| crystal | space group | case | method | surface energy γ [J/m^2] |
|---|---|---|---|---|
| Ag2ZnIn2S5(010) | Cm, no. 8 | 7.9 Å thick layer | PET-OMAD-S (machine-learned potential) | 0.40 |